When ordered In$_{0.8}$Ga$_{0.2}$P$_{0.2}$As$_{0.8}$ in R3m ((0001) plane strained biaxially by +1.5%) is calculated with r2SCAN, the strain energy per atom is 4.738 meV per atom and the avg. in-plane stress (+ = tension) is 1.844 GPa.
When ScGaAlN$_3$ in I4mm (+1.6% axial strain along [001] at fixed cross-section) is calculated with r2SCAN, the strain energy per atom is 2.657 meV per atom and the σ$_{uniaxial}$ (tensile > 0) is 5.519 GPa.
We ran HSE06+D3(BJ) on ordered Hf$_{0.25}$Zr$_{0.75}$Se$_{1.5}$Te$_{0.5}$ in P3m1 (biaxially strained by +1.5% in the (0001) plane, cell otherwise fixed) and found that its strain energy per atom is 4.312 meV per atom and its avg. in-plane stress (+ = tension) is 1.827 GPa.
When ordered CuAlS$_{1.5}$Te$_{0.5}$ in C2 ((100) plane strained biaxially by +2.25%) is calculated with PET-MAD-S 1.6 (machine-learned potential), the strain energy per atom is 4.941 meV per atom and the avg. in-plane stress (+ = tension) is 1.704 GPa.
We ran r2SCAN+D3(BJ) on TiPtS$_3$Se in P3m1 ((0001) plane strained biaxially by +1.6%) and found that its strain energy per atom is 5.559 meV per atom and its avg. in-plane stress (+ = tension) is 2.743 GPa.
When Na$_2$CsNbO$_4$ in I$\bar{4}$2m (biaxially strained by -3% in the (001) plane, cell otherwise fixed) is calculated with PBEsol, the strain energy per atom is 13.52 meV per atom and the avg. in-plane stress (+ = tension) is -4.141 GPa.
When 3R-MoS$_2$ in R3m (+2% axial strain along [1$\bar{1}$00] at fixed cross-section) is calculated with rVV10, the strain energy per atom is 4.278 meV per atom and the σ$_{uniaxial}$ (tensile > 0) is 3.902 GPa.
When ordered CuIn$_{0.5}$Ga$_{0.5}$S$_2$ in I$\bar{4}$ (under +1.8% shear between [001] and [110]) is calculated with PBEsol, the strain energy per atom is 0.877 meV per atom and the τ is 0.801 GPa.
We ran LDA on CaSnO3 in R-3 (-2% biaxial strain in the (0001) plane) and found that its strain energy per atom is 10.22 meV per atom and its avg. in-plane stress (+ = tension) is -6.314 GPa.
When Li$_2$O in Fm$\bar{3}$m ((110) plane strained biaxially by -4.5%) is calculated with PET-OMat-S (machine-learned potential), the strain energy per atom is 21.83 meV per atom and the avg. in-plane stress (+ = tension) is -10.09 GPa.
We ran PET-OMAD-S (machine-learned potential) on ordered Sn$_{0.5}$Ge$_{0.5}$S$_{0.5}$Se$_{0.5}$ in R3m ((0001) plane strained biaxially by +1.5%) and found that its strain energy per atom is 2.457 meV per atom and its avg. in-plane stress (+ = tension) is 1.018 GPa.
We ran r2SCAN on SrPbHf$_2$O$_6$ in Imm2 (uniaxially strained by +1% along [001]) and found that its strain energy per atom is 0.984 meV per atom and its σ$_{uniaxial}$ (tensile > 0) is 2.276 GPa.
When CsK$_3$AuCl$_3$ in Pm$\bar{3}$m (biaxially strained by +3% in the (111) plane, cell otherwise fixed) is calculated with PET-OMat-S (machine-learned potential), the strain energy per atom is 5.859 meV per atom and the avg. in-plane stress (+ = tension) is 0.777 GPa.
When 3R-MoSe$_2$ ((0001) plane strained biaxially by +1.2%) is calculated with rev-vdW-DF2, the strain energy per atom is 3.586 meV per atom and the avg. in-plane stress (+ = tension) is 2.409 GPa.
When BaMg2SeS2 in Immm (-1.5% uniaxial strain along [001]) is calculated with PET-OMat-S+D3(BJ) (machine-learned potential), the strain energy per atom is 1.486 meV per atom and the σ$_{uniaxial}$ (tensile > 0) is -1.358 GPa.
We ran r2SCAN on K$_3$Zn$_2$F$_7$ in I4/mmm ((100) plane strained biaxially by +0.8%) and found that its strain energy per atom is 0.688 meV per atom and its avg. in-plane stress (+ = tension) is 0.940 GPa.
We ran optPBE-vdW on zinc-blende BeS in F-43m (-1.5% biaxial strain in the (111) plane, other dimensions held) and found that its strain energy per atom is 5.202 meV per atom and its avg. in-plane stress (+ = tension) is -3.828 GPa.
When Rb2SeBr4 in I4/mmm (-1% biaxial strain in the (110) plane) is calculated with rSCAN, the strain energy per atom is 0.575 meV per atom and the avg. in-plane stress (+ = tension) is -0.201 GPa.
We ran r2SCAN-L on ordered Cd$_{0.5}$Mg$_{0.5}$S in Pmn2$_1$ (+2.4% axial strain along [001] at fixed cross-section) and found that its strain energy per atom is 2.946 meV per atom and its σ$_{uniaxial}$ (tensile > 0) is 1.803 GPa.
We ran PET-MAD-S 1.6 (machine-learned potential) on TiO in P-62m (-0.8% biaxial strain in the (10-10) plane) and found that its strain energy per atom is 1.981 meV per atom and its avg. in-plane stress (+ = tension) is -3.851 GPa.
We ran r2SCAN on scheelite-type CaMoO$_4$ in I4$_1$/a (uniaxially strained by +1% along [001]) and found that its strain energy per atom is 0.431 meV per atom and its σ$_{uniaxial}$ (tensile > 0) is 1.058 GPa.
We ran PBEsol on ordered FrBa$_{0.5}$Sr$_{0.5}$F$_3$ in Fm$\bar{3}$m ((111) plane strained biaxially by +1%) and found that its strain energy per atom is 0.681 meV per atom and its avg. in-plane stress (+ = tension) is 0.466 GPa.
When ScAl$_2$CNO in R$\bar{3}$m (uniaxially strained by +1.5% along [11$\bar{2}$0]) is calculated with r2SCAN+rVV10, the strain energy per atom is 2.599 meV per atom and the σ$_{uniaxial}$ (tensile > 0) is 4.978 GPa.
We ran r2SCAN+rVV10 on beta-Mg$_2$Si (uniaxially strained by +1.2% along [001]) and found that its strain energy per atom is 1.136 meV per atom and its σ$_{uniaxial}$ (tensile > 0) is 1.445 GPa.